Formula & Symmetry & Theory & Energy relative to the R3c phase [meV per atom] \\
\hline
lithium tantalate & Cmcm & PBEsol & 190.6 \\